Formula  Space group  Case  Method  Remark  Result
Al2B3As3Sb2(010) surface  Imm2  film thickness 3.7 Å  HSE  doubtful: it includes the strain energy of another functional's geometry  specific surface energy 0.68 J/m2
SrPb4Se5  Immm  -  GGA-PBEsol  -  average volume per atom 28.7 A^3/atom